Calculated properties

Crystal & Space group & Method & ΔH$_{f}$ [eV atom⁻¹] \\
\hline
ThTeSe & P-62m & r2SCAN+rVV10 & -1.8 \\
Cu1 Ga4 Rh2 & R3m & r2SCAN & -0.5 \\
Ga3 Hg5 La2 & Cmmm & r2SCAN & -0.4 \\
SrNiO3 & P-3c1 & r2SCAN+U & -1.9 \\
BeAl2SiO6 & Pnma & r2SCAN+rVV10 & -3.2 \\
Hf3 Ir1 Si3 & C2/m & r2SCAN & -0.9 \\
GdO (gadolinium monoxide) & P3m1 & r2SCAN+rVV10 & -3.1 \\
B1 Be1 Ir2 Sr1 & Fdd2 & r2SCAN & -0.6 \\